First-principles data

SrPtGa$_{2}$ (R-3m) / DFT-PBEsol / c$_{13}$ 30.73 GPa / c$_{33}$ 85.58 GPa / c$_{44}$ 26.61 GPa / intraband plasma frequency ω$_{p}$ (isotropic average) 5.017 eV / intraband plasma frequency ω$_{p}$ (E ∥ ab) 5.850 eV / free-carrier plasma energy in the c direction 2.657 eV
FeRh$_{4}$ (I4/m) / DFT-PBEsol (remark: not the ground state) / c$_{13}$ 195.0 GPa / c$_{33}$ 369.6 GPa / c$_{44}$ 180.6 GPa / largest normal-mode wavenumber at the simulation cell's Brillouin-zone center 235.2 cm^-1 / largest on-site spin moment 2.781 μB / Hill-averaged Poisson ratio 0.270
Mo$_{2}$IrNi (P4/mmm) / DFT-PBEsol / c$_{13}$ 228.3 GPa / c$_{33}$ 468.1 GPa / c$_{44}$ 188.8 GPa / Hill-averaged Poisson ratio 0.291 / speed of sound (longitudinal, polycrystalline) 6.075 km/s / isotropic aggregate V$_{S}$ 3.298 km/s
ScZrRuCo (P4mm) / hybrid DFT (HSE06) / c$_{13}$ 71.97 GPa / c$_{33}$ 300.7 GPa / c$_{44}$ 73.69 GPa / Hill-averaged Poisson ratio 0.278 / speed of sound (longitudinal, polycrystalline) 5.908 km/s / isotropic aggregate V$_{S}$ 3.278 km/s
InAl$_{4}$Sb$_{3}$As$_{2}$ (I-4m2) / hybrid DFT (HSE06) / c$_{13}$ 43.94 GPa / c$_{33}$ 90.44 GPa / c$_{44}$ 43.13 GPa / Hill-averaged Poisson ratio 0.261 / Vickers hardness (empirical model) 5.140 GPa / speed of sound (longitudinal, polycrystalline) 4.883 km/s
VNi (P4/mmm) / DFT (LDA) / c$_{13}$ 178.2 GPa / c$_{33}$ 404.2 GPa / c$_{44}$ 153.4 GPa / Hill-averaged Poisson ratio 0.326 / speed of sound (longitudinal, polycrystalline) 6.768 km/s / isotropic aggregate V$_{S}$ 3.438 km/s
Sr$_{2}$BiSbO$_{6}$ (R-3) / DFT-PBEsol / c$_{13}$ 75.66 GPa / c$_{33}$ 176.5 GPa / c$_{44}$ 32.31 GPa / Hill-averaged Poisson ratio 0.350 / speed of sound (longitudinal, polycrystalline) 5.148 km/s / isotropic aggregate V$_{S}$ 2.474 km/s
Mo$_{3}$PtSe$_{8}$ (R-3) / DFT-PBEsol / c$_{13}$ 87.71 GPa / c$_{33}$ 210.8 GPa / c$_{44}$ 73.03 GPa / largest on-site spin moment 1.017 μB / Hill-averaged Poisson ratio 0.290 / speed of sound (longitudinal, polycrystalline) 5.090 km/s
Pd4NiAu (P4/mmm) / DFT (r2SCAN) / c$_{13}$ 162.1 GPa / c$_{33}$ 215.7 GPa / c$_{44}$ 72.09 GPa / largest on-site spin moment 1.117 μB / Hill-averaged Poisson ratio 0.365 / speed of sound (longitudinal, polycrystalline) 4.422 km/s
NaTlS (P3m1) / hybrid DFT (HSE06) / c$_{13}$ 2.70 GPa / c$_{33}$ 16.02 GPa / c$_{44}$ 1.97 GPa / Hill-averaged Poisson ratio 0.289 / speed of sound (longitudinal, polycrystalline) 1.799 km/s / isotropic aggregate V$_{S}$ 0.980 km/s
NaPt$_{2}$S$_{3}$ (R-3m) / DFT-PBEsol / c$_{13}$ 20.32 GPa / c$_{33}$ 39.43 GPa / c$_{44}$ 7.03 GPa / Hill-averaged Poisson ratio 0.314 / speed of sound (longitudinal, polycrystalline) 3.000 km/s / isotropic aggregate V$_{S}$ 1.563 km/s
RhPtAl$_{2}$ (I4/mmm) / DFT-PBEsol / c$_{13}$ 177.6 GPa / c$_{33}$ 262.0 GPa / c$_{44}$ 102.9 GPa / intraband plasma frequency ω$_{p}$ (isotropic average) 6.774 eV / intraband plasma frequency ω$_{p}$ (E ∥ ab) 5.289 eV / free-carrier plasma energy in the c direction 9.040 eV
Sc$_{2}$GaAl$_{2}$N$_{5}$ (I-4m2) / DFT-PBEsol / c$_{13}$ 144.1 GPa / c$_{33}$ 227.3 GPa / c$_{44}$ 69.11 GPa / Hill-averaged Poisson ratio 0.340 / speed of sound (longitudinal, polycrystalline) 8.078 km/s / isotropic aggregate V$_{S}$ 3.981 km/s
SrCaCl$_{2}$ (R-3m) / DFT (LDA) / c$_{13}$ 32.27 GPa / c$_{33}$ 51.94 GPa / c$_{44}$ 3.87 GPa / Hill-averaged Poisson ratio 0.418 / speed of sound (longitudinal, polycrystalline) 3.988 km/s / isotropic aggregate V$_{S}$ 1.496 km/s
W$_{2}$GeP (P4mm) / HSEsol / c$_{13}$ 153.4 GPa / c$_{33}$ 440.3 GPa / c$_{44}$ 187.1 GPa / Hill-averaged Poisson ratio 0.213 / speed of sound (longitudinal, polycrystalline) 6.010 km/s / isotropic aggregate V$_{S}$ 3.628 km/s
GaSnIO$_{6}$ (P312) / DFT-PBEsol / c$_{13}$ 58.95 GPa / c$_{33}$ 104.8 GPa / c$_{44}$ 38.55 GPa / Hill-averaged Poisson ratio 0.313 / speed of sound (longitudinal, polycrystalline) 5.253 km/s / isotropic aggregate V$_{S}$ 2.741 km/s
Rh$_{2}$NiGe (P4/mmm) / DFT-PBEsol / c$_{13}$ 220.5 GPa / c$_{33}$ 272.7 GPa / c$_{44}$ 123.0 GPa / Hill-averaged Poisson ratio 0.344 / speed of sound (longitudinal, polycrystalline) 5.670 km/s / isotropic aggregate V$_{S}$ 2.766 km/s
SrPdO$_{3}$ (P6$_{3}$22) / DFT-PBEsol / c$_{13}$ 65.33 GPa / c$_{33}$ 266.1 GPa / c$_{44}$ 46.62 GPa / Hill-averaged Poisson ratio 0.312 / speed of sound (longitudinal, polycrystalline) 5.342 km/s / isotropic aggregate V$_{S}$ 2.790 km/s
Mg2SnSiN4 (I-4) / DFT (r2SCAN) / c$_{13}$ 134.3 GPa / c$_{33}$ 200.1 GPa / c$_{44}$ 133.4 GPa / Hill-averaged Poisson ratio 0.274 / speed of sound (longitudinal, polycrystalline) 7.937 km/s / isotropic aggregate V$_{S}$ 4.427 km/s
WVMo$_{2}$S$_{8}$ (P-6m2) / rVV10 / c$_{13}$ 12.83 GPa / c$_{33}$ 55.98 GPa / c$_{44}$ 12.51 GPa / largest on-site spin moment 0.780 μB / Hill-averaged Poisson ratio 0.249
CsKNa$_{2}$S$_{2}$ (P4mm) / DFT-PBEsol / c$_{13}$ 19.09 GPa / c$_{33}$ 34.26 GPa / c$_{44}$ 8.00 GPa / Hill-averaged Poisson ratio 0.307 / speed of sound (longitudinal, polycrystalline) 3.667 km/s / isotropic aggregate V$_{S}$ 1.936 km/s
ZnAl2SnN4 (I-42m) / hybrid DFT (HSE06) / c$_{13}$ 145.9 GPa / c$_{33}$ 261.5 GPa / c$_{44}$ 140.0 GPa / Hill-averaged Poisson ratio 0.274 / speed of sound (longitudinal, polycrystalline) 7.770 km/s / isotropic aggregate V$_{S}$ 4.335 km/s
Ti$_{3}$Si$_{4}$C$_{7}$ (R3m) / BEEF-vdW / c$_{13}$ 85.36 GPa / c$_{33}$ 389.4 GPa / c$_{44}$ 27.91 GPa / Hill-averaged Poisson ratio 0.325
AgNiZn$_{2}$ (P4/mmm) / DFT-PBEsol / c$_{13}$ 134.6 GPa / c$_{33}$ 158.5 GPa / c$_{44}$ 81.15 GPa / intraband plasma frequency ω$_{p}$ (isotropic average) 7.209 eV / intraband plasma frequency ω$_{p}$ (E ∥ ab) 6.635 eV / free-carrier plasma energy in the c direction 8.240 eV